With PW91, we obtain for CdZnO2 (Pmc21) (under uniaxial strain of +1.5% in the [100] direction) an average volume per atom of 14.3 Å^3/atom.
Calculations on PbZrO3 (Pm-3m) (at a pressure of 5 GPa) with WC (remark: doubtful) yield a directionally averaged hole effective mass (harmonic mean) of 0.450 mₑ.
With rSCAN, we obtain for Ir2PdNiGe4 (Pm) (remark: doubtful: it includes the strain energy of another functional's geometry) a heat of formation of -0.35 eV/atom.
With r²SCAN, we obtain for Cu3PTe4 (I-42m) a length of lattice vector a of 5.927 Å, a c of 11.65 Å, a crystal density of 5.938 g/cm3, a mean distance to the closest neighbouring atom of 2.541 Å, a shortest Te–X distance (X in the first shell) of 2.530 Å and a longest Te–X distance (X = first-shell neighbor) of 2.582 Å.